DFT results

crystal, symmetry, method, result
Rb2SnBr2I2, I4/mmm, PET-OMAD-S (machine-learned potential), bulk modulus B0 13 GPa
Co3Ni2Cu2, "C2/m, #12", MACE-MPA-0 (machine-learned potential), atomic volume 11.2 Å³/atom